First-principles data

Task: estimate the r²SCAN+rVV10 result for a random solid solution of As1.8Bi0.2Te3 (space group R-3m).
Answer: average bismuth–tellurium nearest-neighbour (NN) separation 3.12 Å and average arsenic–tellurium nearest-neighbour (NN) separation 2.95 Å

Task: estimate the r2SCAN meta-GGA result for a random solid solution of Mg2Si0.486Sn0.514 (space group Fm-3m).
Answer: average magnesium–silicon nearest-neighbour (NN) separation 2.79 Å and average magnesium–tin nearest-neighbour (NN) separation 2.89 Å

Q: What does r²SCAN+rVV10 give for a random solid solution of Cr0.25Cd0.75Se (space group P63mc)?
A: The average cadmium–selenium nearest-neighbour (NN) separation is 2.64 Å and the average chromium–selenium nearest-neighbour (NN) separation is 2.51 Å.

Q: What does r2SCAN meta-GGA give for a random alloy of YSi0.5Ga0.5 (space group Cmcm)?
A: The mean separation between nearest-neighbor silicon atoms is 2.49 Å, the average silicon–gallium nearest-neighbour (NN) separation is 2.54 Å and the mean separation between nearest-neighbor gallium atoms is 2.57 Å.